Computed values

Crystal	Space group	Functional	Remark	Energy given off in reacting with ice [eV per molecule]
Mg<sub>2</sub>Cr<sub>2</sub>VO<sub>2</sub>(PO<sub>4</sub>)<sub>3</sub>	P1, no. 1	r²SCAN+U	the crystal is unstable	2.52
TiVO<sub>3</sub>	R-3, no. 148	r²SCAN+U	-	0.15
MgVO<sub>3</sub>	P-1, no. 2	r²SCAN+U	the crystal is unstable	0.72